{"formula": "wolframite-type magnesium wolframate", "sg": "P2/c, #13", "xc": "perturbation theory (r2SCAN)", "optical dielectric constant (AMSET input)": 4.1}
{"formula": "Bi2PdLi", "sg": "P-3m1, #164", "xc": "Ziman's formula (on r2SCAN's electron-phonon coupling, with PBEsol's spin-orbit correction)", "r2SCAN phonon-limited temperature coefficient of resistivity α at 300 K with any correction for spin-orbit coupling [% per K]": 0.345}
{"formula": "Na3Co3MnO8", "sg": "R-3m", "xc": "r2SCAN+U", "max. atomic moment [Bohr magnetons]": 2.66, "saturation magnetisation μ_0M_s [T]": 0.00, "energy of the lowest non-ferromagnetic order relative to the ferromagnetic state [meV per magnetic atom]": -2}
{"formula": "LiAl(CO3)2", "sg": "R-3", "xc": "r2SCAN+U", "ΔE_f [eV per atom]": -2.19}
{"formula": "AlMnTh", "sg": "Imma, #74", "xc": "r²SCAN", "intermediate-to-maximum principal plasma frequency ratio": 0.94, "solar absorptance of a flat surface [%]": 34, "T_vis (daylight, 200 nm thick film) [%]": 0.00, "−ε′/ε″ (555 nm)": 0.29, "optical reflectivity at a wavelength of 555 nm [%]": 63, "555 nm reflectivity contrast between light polarizations [points]": 4}
{"formula": "CuGa2AsS2", "sg": "I-4m2", "xc": "r2SCAN+rVV10", "B_0 [GPa]": 83}
{"formula": "InHgLu", "sg": "P6_3mc, #186", "xc": "r²SCAN", "atomic volume [Å^3/atom]": 23.9}
{"formula": "ThCoSn", "sg": "P-62m", "xc": "r²SCAN", "magnetization M [Bohr magnetons per atom]": 0.00}
{"formula": "Co2Ge3", "sg": "C2/c, #15", "xc": "r²SCAN", "remark": "the magnetic order is undecided", "max. atomic moment [Bohr magnetons]": 0.09, "saturation magnetisation μ_0M_s [T]": 0.02, "spin polarization ratio at the Fermi energy (absolute value) [%]": 40, "energy of the lowest non-ferromagnetic order relative to the ferromagnetic state [meV per magnetic atom]": 1}
{"formula": "rock-salt indium(II) telluride", "xc": "G0W0@r2SCAN", "hot-electron lifetime at 2 eV (G0W0) [fs]": 12.3, "inelastic mean free path (IMFP) of 2 eV electrons from G₀W₀ [nm]": 9.5, "inelastic mean free path (IMFP) of 5 eV electrons from G₀W₀ [nm]": 2.5, "τ_h at 2 eV (G₀W₀) [fs]": 8.6, "hole IMFP at 2 eV (G0W0) [nm]": 6.4}
{"formula": "Sn2Al2Ca3SiO12", "sg": "I4_1/acd, #142", "case": "(100) facet", "xc": "r²SCAN", "remark": "may be polar", "specific surface energy [J/m²]": 1.78}
{"formula": "CuAu-ordered Ga2SbAs", "case": "(112) facet", "xc": "r2SCAN+rVV10", "IP [eV]": 4.86}